Simulation summary

LAK on r²SCAN geometries gives an O atom (bonded to 2 Ga and 1 Zn; to 1 In, 2 Ga and 1 Zn without the defect; 2.93 Å from the defect) at an O vacancy (charge 0; the missing O was bonded to 2 In and 1 Zn; nearest metals In at 2.1 Å, In at 2.2 Å, Zn at 2.5 Å, Zn at 2.8 Å and Zn at 3.6 Å) in low-density non-crystalline InGaZnO4 (mass density 4.75 g/cm³) (remark: such values missed their lab check; a learned potential made the glass) a ¹⁷O quadrupole coupling constant (C_Q) of 4.18 MHz.